Simulation summary

With r²SCAN+rVV10, we obtain for the ligand transfer F* + Al(C2H5)3 → C2H5* + AlF(C2H5)2, which hands C2H5 to a top Ga atom (originally bonded to 5 F) on GaF₃(011̄2) at its fivefold site (2.01 nm² surface cell) (remark: this method missed its lab check on barriers; a lower path may exist) an Ea from the adsorbed state of 0.38 eV, an apparent activation barrier relative to the separated reactants of -2.44 eV and a backward barrier from the adsorbed product state of 0.48 eV. Calculations on the reaction O-InMe2* + glycol → O-InMe(OCH2CH2OH)* + CH4 (co-reactant's ligand exchange; following O-H* + InMe3 → O-InMe2* + CH4; the grafted In is bonded to one O and one OH of the surface) on α-cristobalite SiO₂(101) surface with 4.9 single silanol groups/nm² (1.63 nm² supercell) with r²SCAN+rVV10 (remark: this method missed its lab check on barriers) yield an activation energy Ea measured from the adsorbed state of 1.07 eV, a transition state energy ETS referenced to the non-interacting reactants of -0.13 eV and a backward activation energy from the adsorbed product complex of 1.09 eV. With ωB97M-V//r²SCAN+rVV10 with a CCSD(T) cluster correction, we obtain for the etch step (*N)2(*NH)Si(NH2) + HF(g) + HF(g) → (*N)2(*NH)SiF + HF(g) + NH3(g) (HF replacing NH2, with a second HF as the proton's relay) on (0001) surface of β-Si₃N₄ with 6.0 NH₂ nm⁻² and 6.0 NH nm⁻² (1.50 nm² surface cell) (remark: r2SCAN+rVV10 missed its lab check on barriers; a higher saddle may lie on the way; the saddle covers only a later part of the step) an Ea from the adsorbed state of 1.15 eV. Calculations on the etch step (*Si)2SiI2 → the surface without it + SiI2(g) (SiI2 leaving; once the site has reacted with 1 HI) on H-Si(111) surface with each top Si atom singly terminated (1.15 nm² surface cell) with RPBE//r²SCAN+rVV10 (remark: r2SCAN+rVV10 missed its lab check on barriers; the saddle may be that of another motion) yield an activation energy of 1.74 eV and an overall Ea (max. rise from any state to a later one, incl. desorption) of 1.78 eV.